DFT results

BPSe4 in I-4, (100) surface, 11.2 Å film by WC => electron affinity χ 3.89 eV
BiTaO$_{4}$ in Cm, no. 8, (010) facet, 3.9-Å-thick slab by r2SCAN => electron affinity χ 3.26 eV
Ag2GeSTe2 in Cmc21, (010) surface, 7.3 Å film by HSE12s => electron affinity χ 4.30 eV
CdZnSSe in Pm, no. 6, (010) facet, 10.1-Å-thick slab by HSE06 => electron affinity χ 3.68 eV
ordered Sn$_{0.25}$Ge$_{0.75}$ in C2, no. 5, (100) facet, H-passivated thin film, t = 4.2 Å by HISS (remark: doubtful: this k-mesh is coarse for a metal) => electron affinity χ 2.81 eV
Mo2VSe5Te in Cm, sheet, 1 layer by rVV10 (remark: doubtful) => electron affinity χ 5.36 eV
CsIO3 in Pmn21, (100) surface, 13.1 Å film by r2SCAN => electron affinity χ 2.71 eV
AcZnPO in P4/nmm, no. 129, (100) facet, 6.1-Å-thick slab by r2SCAN => electron affinity χ 2.85 eV
CsIF in I4/mmm, (110) surface, 6.2 Å film by mBEEF => electron affinity χ 2.82 eV
Mg$_{2}$C$_{3}$ in C2/m, no. 12, (100) facet, 18.6-Å-thick slab by HSE06 => electron affinity χ 2.83 eV
NaAcPo2 in R-3m, (10-10) surface, 8.3 Å film by optPBE-vdW => electron affinity χ 3.43 eV
Na$_{2}$InGaSe$_{4}$ in I$\bar{4}$, no. 82, (100) facet, 16.8-Å-thick slab by HSEsol => electron affinity χ 3.88 eV
ordered Sn$_{0.5}$Ge$_{0.5}$Se$_{2}$ in C2/c, no. 15, atomically thin sheet, layer count 1 by N12 => electron affinity χ 5.12 eV
K$_{3}$H$_{2}$F in Immm, no. 71, (100) facet, 9.7-Å-thick slab by LDA => electron affinity χ 0.47 eV
ScClI$_{2}$ in C2/m, no. 12, atomically thin sheet, number of layers: 2 by HISS => electron affinity χ 3.57 eV
InI$_{2}$ in Pnna, no. 52, (001) facet, 11.0-Å-thick slab by SG4 => electron affinity χ 3.84 eV
RbI$_{3}$ in Pnma, no. 62, (010) facet, 13.1-Å-thick slab by mBEEF => electron affinity χ 4.02 eV
AlB2PAs2 in Imm2, (100) surface, 8.8 Å film by HSE06 => electron affinity χ 4.52 eV
beta-Ni$_{2}$P$_{2}$O$_{7}$, (110) facet, 5.0-Å-thick slab by BEEF-vdW (remark: not the ground state) => electron affinity χ 6.37 eV
ordered InP$_{0.4}$As$_{0.6}$ in C2, no. 5, (100) facet, 19.0-Å-thick slab by r2SCAN => electron affinity χ 3.85 eV
CsZnBr$_{3}$ in C2/m, no. 12, (110) facet, 7.7-Å-thick slab by mTASK (remark: doubtful: the result may have an error that comes from the set-up or the analysis) => electron affinity χ 0.48 eV
BaCu$_{2}$Se$_{2}$ in P$\bar{3}$m1, no. 164, (11$\bar{2}$0) facet, 4.2-Å-thick slab by PBEsol+D3 => electron affinity χ 2.44 eV
Sr$_{2}$SeBr$_{2}$ in R$\bar{3}$m, no. 166, atomically thin sheet, number of layers: 3 by r2SCAN+D3(BJ) => electron affinity χ 3.11 eV
KGeNO in Pca2$_{1}$, no. 29, (100) facet, 5.7-Å-thick slab by r2SCAN => electron affinity χ 1.70 eV
HfTiSe4 in Imma, (110) surface, 7.7 Å film by vdW-DF-cx => electron affinity χ 5.24 eV
HfPt$_{2}$S$_{3}$Se$_{3}$ in Cm, no. 8, atomically thin sheet, number of layers: 3 by HSE06+D3 (remark: doubtful) => electron affinity χ 5.03 eV
Bi$_{5}$SbSe$_{2}$Te$_{7}$ in Cm, no. 8, atomically thin sheet, layer count 1 by HSE06+D3 => electron affinity χ 4.41 eV
Mg$_{2}$ZnN$_{2}$ in I4/mmm, no. 139, (110) facet, 8.8-Å-thick slab by LDA (remark: doubtful: the cell isn't fully relaxed) => electron affinity χ 3.61 eV
CsRbTlBi in Imm2, no. 44, (010) facet, 15.7-Å-thick slab by LDA => electron affinity χ 2.42 eV
K$_{2}$LaReN$_{4}$ in I$\bar{4}$, no. 82, (100) facet, 12.1-Å-thick slab by r2SCAN => electron affinity χ 1.68 eV
Na5H4F in C2/m, (110) surface, 9.5 Å film by PBEsol => electron affinity χ 1.26 eV
TlCdSbCl$_{6}$ in P312, no. 149, (11$\bar{2}$0) facet, 6.8-Å-thick slab by TASK => electron affinity χ 2.88 eV